{"formula": "SnZnAgTi", "sg": "P4mm, tetragonal", "xc": "PET-OMAD-S (machine-learned potential)", "E_form [eV/atom]": -0.1}
{"formula": "In4CdP4Se", "sg": "R3m, rhombohedral", "xc": "r²SCAN+SOC", "remark": "doubtful: it includes the strain energy of another functional's geometry", "E_form [eV/atom]": -0.4}